[mBJ] Mg3P2O8 (Cmce): conduction-band effective mass = 0.50 mₑ
[r2SCAN meta-GGA] RuAgF6 (R-3), under uniaxial strain of +2.4% in the [0001] direction (remark: doubtful): conduction-band effective mass = 2.01 mₑ
[GFN1-xTB (tight binding)] pyrite-type SiN2: conduction-band effective mass = 1.91 mₑ
[rev-vdW-DF2] GeFBr (C2/m) (remark: doubtful): conduction-band effective mass = 0.60 mₑ
[GGA-PBEsol] MgIn2Se2Te2 (C2), (001) biaxial strain, ε = -3.6%: conduction-band effective mass = 0.12 mₑ
[GGA-PBEsol] BaNa2GeSSe3 (P1): conduction-band effective mass = 0.44 mₑ
[r2SCAN meta-GGA] BaNb2O6 (Pmma), (010) plane strained biaxially by +1.6%, remaining dimensions unchanged (remark: doubtful: the result may have an error that comes from the set-up or the analysis): conduction-band effective mass = 0.65 mₑ
[rev-vdW-DF2] Pt5PdS12 (C2/m): conduction-band effective mass = 0.29 mₑ
[DFT-LDA] In2Al2STe3 (P3m1): conduction-band effective mass = 0.15 mₑ
[SOGGA] MgNa2SnS4 (P-42m): conduction-band effective mass = 0.30 mₑ
[GGA-PBEsol] CoPS (P21/c) (remark: doubtful: the gap is so narrow that the bands may be inverted): conduction-band effective mass = 1.42 mₑ
[SG4] Pb2Ta2O7 (C2/m): conduction-band effective mass = 1.03 mₑ
[GGA-PBEsol] ordered Sr1.5Ca2.5NiS6 (R32), (11-20) plane strained biaxially by -2.4%, remaining dimensions unchanged (remark: doubtful: the gap is so narrow that the bands may be inverted): conduction-band effective mass = 0.55 mₑ
[r2SCAN meta-GGA] SnTiO3 (I4/m): conduction-band effective mass = 1.08 mₑ
[PBEsol+D3(BJ)] CH3Cl3Sn (Pnma), +1.2% shear strain between [001] and [010]: conduction-band effective mass = 0.79 mₑ
[rev-vdW-DF2] GaAl2Se3 (C2/m), in the unit cell of GaAl2Te3: conduction-band effective mass = 0.29 mₑ